First-principles data

[r²SCAN with HSE06 band edges] SiGe(001) covered by V: n-type Schottky barrier = 0.616 eV, p-type Schottky barrier = 0.419 eV
[r²SCAN+rVV10 with HSE06 band edges] cubic BaO(100)/monoclinic PbTi3O7(001) heterojunction: valence band step from PbTi3O7 to BaO = 0.312 eV, conduction band step from PbTi3O7 to BaO = 0.252 eV
[r²SCAN+rVV10] cubic MgO(100) with an orthorhombic PtSi(100) overlayer (remark: this method failed a lab check: work of separation): work per unit area to separate the interface into two free surfaces = 1.26 J/m^2
[r²SCAN+rVV10] hexagonal GaN(10-10) with a monoclinic Ir4Si5(001) overlayer (remark: this method failed a lab check: work of separation): work per unit area to separate the interface into two free surfaces = 2.87 J/m^2
[r²SCAN+rVV10 with HSE06 band edges] ZrSSe/PtSTe bilayer (remark: unreliable, as it has next to no gap; this method failed a lab check: barrier for holes): valence band step from ZrSSe to PtSTe = 1.12 eV
[r²SCAN+rVV10] cubic KF(100) with a cubic ScSe(100) overlayer, fit 2 (remark: this method failed a lab check: work of separation): work per unit area to separate the interface into two free surfaces = 0.218 J/m^2
[HSE06 with r²SCAN's spin-orbit shift] MoSSe on WSe2: calculated band gap E_g of WSe2 = 1.72 eV, calculated band gap E_g of MoSSe = 1.94 eV
[r²SCAN+rVV10] hexagonal Ru7B3(0001) with a rhombohedral Y2C(0001) overlayer: work per unit area to separate the interface into two free surfaces = 3.87 J/m^2, minimum atom–atom distance between film and substrate = 2.81 Å, junction contact potential = -0.841 eV
[r²SCAN+rVV10] C-ended MoC(0001) (tungsten carbide structure)–Cu3Au(111) interface: reversible work per unit area to separate the interface into two free surfaces = 3.67 J/m^2, work of adhesion (limited to the metal's work of cohesion) = 3.26 J/m^2, Young's contact angle = 0 °, interfacial distance = 1.56 Å
[r²SCAN] Hf4Ta2AlC5 in P-3m1: calculated band gap E_g = 0.00 eV
[r²SCAN+rVV10] rhombohedral Ca2AsI(10-14) with a TiO2(100) (P4_2/mnm) overlayer: work per unit area to separate the interface into two free surfaces = 1.09 J/m^2, minimum atom–atom distance between film and substrate = 2.20 Å, interface dipole = 1.55 eV
[r²SCAN+rVV10] rhombohedral Ca2PI(0001) with a cubic SrCl2(111) overlayer: work per unit area to separate the interface into two free surfaces = 0.457 J/m^2, minimum atom–atom distance between film and substrate = 2.94 Å, interface dipole = -0.770 eV
[r²SCAN+rVV10 with HSE06 band edges] Fm-3m CaF2(111) on I41/amd YPO4(100): valence band step from YPO4 to CaF2 = -1.18 eV, conduction band step from YPO4 to CaF2 = 0.439 eV
[r²SCAN+rVV10] Fm-3m YB12(100) on 4H SiC(11-20) (remark: this method failed a lab check: work of separation): work per unit area to separate the interface into two free surfaces = 3.88 J/m^2
[HSE06+SOC] GaAs0.0625Sb0.9375–In0.75Ga0.25As heterointerface, pseudomorphic on InP(001): conduction band step from GaAs0.0625Sb0.9375 to In0.75Ga0.25As = -0.958 eV, valence band step from In0.75Ga0.25As to GaAs0.0625Sb0.9375 = 0.719 eV, calculated band gap E_g of GaAs0.0625Sb0.9375 = 0.688 eV, calculated band gap E_g of In0.75Ga0.25As = 0.448 eV
[r²SCAN+rVV10] Pm-3m YbHg(111) on F-43m AlSb(111)B, fit 2: minimum atom–atom distance between film and substrate = 2.77 Å, interface dipole = -1.41 eV
[r²SCAN+rVV10] orthorhombic YF3(010) with a hexagonal Ho(10-11) overlayer (remark: this method failed a lab check: work of separation): work per unit area to separate the interface into two free surfaces = 0.987 J/m^2
[r²SCAN+rVV10] tetragonal SnF4(001) with a trigonal ZrTe2(0001) overlayer (remark: this method failed a lab check: work of separation): work per unit area to separate the interface into two free surfaces = 0.217 J/m^2
[r²SCAN+rVV10 with HSE06 band edges] tetragonal In(101)/rhombohedral InF3(01-12) (remark: this method failed a lab check: a barrier's change between two metals on one substrate): n-type Schottky barrier = 0.777 eV, p-type Schottky barrier = 5.66 eV
[HSE06] boron subphosphide (B6P) in R-3m: calculated band gap E_g = 3.20 eV; vs expt.: band gap = 3.4 eV (rhombohedral, 298 K, indirect)
[r²SCAN] Cr3Si on ZnS(001): interface energy = 1.86 J/m^2
[r²SCAN+rVV10] hexagonal NbN(10-12) with a hexagonal TaS2(0001) overlayer, fit 3: work per unit area to separate the interface into two free surfaces = 2.83 J/m^2, minimum atom–atom distance between film and substrate = 2.43 Å, junction contact potential = 2.13 eV
[r²SCAN+rVV10] monoclinic Y2Si2O7(110) with a monoclinic Lu2Si2O7(110) overlayer: work per unit area to separate the interface into two free surfaces = 2.72 J/m^2, minimum atom–atom distance between film and substrate = 2.18 Å, interface dipole = 0.379 eV
[r²SCAN+rVV10] hexagonal MoTe2(0001) with a trigonal Ti2O(0001) overlayer (remark: this method failed a lab check: work of separation): work per unit area to separate the interface into two free surfaces = 1.73 J/m^2